gaseous W(CO)4(NCMe), name: (acetonitrile)tetracarbonyltungsten
functional: ωB97M-V//ωB97X-D3(BJ)
C 2p character of the excess-electron orbital in the relaxed anion: 38 %
N 2p character of the excess-electron orbital in the relaxed anion: 12 %
added-electron orbital character not attributable to occupied free-atom shells (geometry-optimized anion): 7 %